{"formula": "MoWGe2Si2", "sg": "Cmmm", "case": "1 + 1 superlattice", "xc": "DFT-r2SCAN", "average distance between Mo and its 10 nearest neighbours [angstrom]": 2.657}
{"formula": "NbMoTiVSi4", "sg": "Pmm2", "case": "1 + 1 superlattice", "xc": "DFT-PBEsol", "average distance between Mo and its 10 nearest neighbours [angstrom]": 2.702}